We ran r²SCAN+rVV10 on InTe(110) on BaSrTi2O6(100) [perovskite (110)] and found that its shortest distance across is 2.11 Å and its interface dipole is 0.62 eV.

We ran r²SCAN with HSE06 band edges on the Si(111)–Ti3Rh5 interface (remark: this method failed its lab check) and found that its electron barrier is 0.63 eV and its hole barrier is 0.49 eV.

When Pnna GeAsSe(001) on I4/mmm Ca4Sb2O(001) is calculated with r²SCAN+rVV10 with HSE06 band edges, the valence offset (film less substrate) is -1.71 eV and the conduction offset (film less substrate) is -0.80 eV.

When Sb2Te(0001) on AlP(110) is calculated with r²SCAN+rVV10, the shortest distance across is 2.82 Å and the interface dipole is -0.39 eV.

When CaZrO3(100) grown on Cu3NbSe4(110) is calculated with r²SCAN+rVV10 with HSE06 band edges, the valence offset (film less substrate) is -2.29 eV and the conduction offset (film less substrate) is 1.19 eV.

We ran r²SCAN+rVV10 with HSE06 band edges on CuGaO2(01-12) with a hexagonal YSi2(11-20) overlayer (remark: this method failed a lab check: a barrier's change between two metals on one substrate) and found that its electron barrier is 0.54 eV and its hole barrier is 1.90 eV.

We ran r²SCAN+rVV10 with HSE06 band edges on Fm-3m Ar(110) on P63mc ZnO(11-20) and found that its valence offset (film less substrate) is -4.44 eV and its conduction offset (film less substrate) is 3.45 eV.

When Pb(111) on a Ta2B(101) (CuAl2 type) substrate is calculated with r²SCAN+rVV10, the work of separation is 2.40 J/m², the work of adhesion (at most twice the metal's surface energy) is 0.93 J/m², the contact angle is 0 degrees and the spacing is 2.00 Å.

We ran r²SCAN+rVV10 with HSE06 band edges on Fd-3m CoAl2O4(111) on P63/mmc MoS2(0001) and found that its valence offset (film less substrate) is -1.08 eV and its conduction offset (film less substrate) is 2.56 eV.

When SrMg2N2(10-11) grown on tetragonal GeO2(100) is calculated with r²SCAN+rVV10 with HSE06 band edges, the valence offset (film less substrate) is 2.99 eV and the conduction offset (film less substrate) is 2.19 eV.

We ran r2SCAN meta-GGA on VAu2 on F-terminated diamond(001) and found that its interface energy is -3.22 J/m².

We ran r²SCAN+rVV10 on Mo3Te4(10-11) on BAs(110) and found that its shortest distance across is 2.39 Å and its interface dipole is 0.06 eV.

When P63/mmc AlTi4N3(0001) on P-3m1 Ti2O(0001) is calculated with r²SCAN+rVV10, the work of separation is 4.76 J/m², the shortest distance across is 2.92 Å and the contact potential is 0.19 eV.

When amorphous Si0.6Al0.4N1.2 on GaN is calculated with dielectric-dependent PBE0 (remark: a learned potential made the glass), the computed insulator gap is 4.328 eV.

When Mg2NF(001) on RuTe2(100) is calculated with r²SCAN+rVV10, the work of separation is 0.43 J/m², the shortest distance across is 3.01 Å and the interface dipole is -0.91 eV.

When Y2MoO6(100) on t-HfO2(100) is calculated with r²SCAN+rVV10, the work of separation is 1.74 J/m², the shortest distance across is 2.07 Å and the interface dipole is 0.48 eV.

We ran r²SCAN+rVV10 with HSE06 band edges on Th2N2Te(103) grown on HfSe3(10-1) and found that its valence offset (film less substrate) is -0.36 eV and its conduction offset (film less substrate) is 0.86 eV.

We ran r²SCAN+rVV10 with HSE06 band edges on monolayer PtS2 supported on VSe2 (remark: this method failed a lab check: a barrier's change between two contacts, against spectra) and found that its electron barrier is 0.956 eV and its hole barrier is 1.695 eV.

We ran r²SCAN with hybrid band edges on the amorphous Sc0.8Hf0.2O0.97N0.42/4H-SiC interface (remark: a learned potential made the glass) and found that its hole barrier is 0.911 eV.

Measurements on SnO2 (P42/mnm) find a band gap of 3.5 eV (n-type electrode). When tin dioxide (SnO2) (P4_2/mnm) is calculated with HSE06 hybrid DFT, the computed band gap with spin-orbit coupling is 2.86 eV.

When monolayer SnS2 on TiN(110) is calculated with r²SCAN+rVV10 (remark: the sheet didn't stay whole), the unrelaxed work of separation is 4.940 J/m², the spacing is 2.333 Å, the work function of the contact is 3.105 eV and the change of vacuum level on adding the sheet is 2.414 eV.

When a crystalline NiTc/amorphous HfO2 gate stack, interfacial oxygen 4.5 nm⁻² is calculated with r2SCAN meta-GGA (remark: a learned potential made the glass; this method failed its lab check), the effective work function is 4.745 eV.

When CrPS3 in bilayer form is calculated with r²SCAN+rVV10 (remark: this method failed a lab check: work of separation), the work of separation is 0.265 J/m².

When cubic GeTe(111) grown on hexagonal CdSe(10-10) is calculated with r²SCAN+rVV10 with HSE06 band edges, the valence offset (film less substrate) is 1.60 eV and the conduction offset (film less substrate) is 0.43 eV.